First-principles data

a-Al0.6Si0.4O1.03N0.44/InP insulator-semiconductor interface
functional: dielectric-dependent PBE0
remark: a learned potential made the glass; this method failed its lab check
calculated energy gap of the insulator: 6.298 eV